| compound | symmetry | case | functional | remark | result |
|---|---|---|---|---|---|
| AgCuO2 | P21/c | (010) surface, 6.5 Å film | LDA | doubtful: it includes the strain energy of another functional's geometry | surface energy 1.43 J/m² |
| monoclinic magnesium germanium nitride | P2$_1$/c, #14 | - | PBEsol | - | lowest optical phonon at the zone centre (negative if imaginary) 119.7 cm⁻¹; mean electronic relative permittivity 4.810; long-wavelength refractive index (mean over directions) 2.193 |
| tetragonal CaNiAgGe (calcium nickel silver germanide) | P4/nmm, #129 | (100) facet, t$_{film}$ = 7.9 Å | PBEsol | - | work function 3.15 eV |
| hexagonal Ta$_2$CN | P-6m2, #187 | titanium atom occupying a tantalum lattice site (TiTa) (site 1 of 4), with 4.17% titanium | r2SCAN | - | lattice constant a 2.989 Å; lattice constant c 22.89 Å; mean distance from the doped site to its 6 nearest neighbours 2.219 Å; change in volume per atom -0.337 % |
| orthorhombic intermetallic CaPd$_2$Sn (100) | Pmmn, #59 | t$_{film}$ = 11.4 Å | LDA | - | density of states within about 0.2 eV of the Fermi level 0.461 states/eV per atom |
| CoPt5 | P-62m | (10-10) surface, 16.4 Å film | HISS | - | density of states within about 0.2 eV of the Fermi level 0.389 states/eV per atom; spin polarisation near the Fermi level -41.87 %; largest spin moment on one atom 2.623 μB |
| In2FeCo9N3 | P-3m1 | - | PBEsol | - | density of states within about 0.4 eV of the Fermi level 0.803 states/eV per atom; spin polarisation near the Fermi level -42.98 %; largest spin moment on one atom 3.067 μB; energy of mixing from FeCo3N and InCo3N in the Pm-3m structure -1.031 meV/atom |
| triclinic intermetallic HfZr$_3$Nb (010) | P-1, #2 | t$_{film}$ = 21.0 Å | r2SCAN+SOC | - | work function 3.74 eV |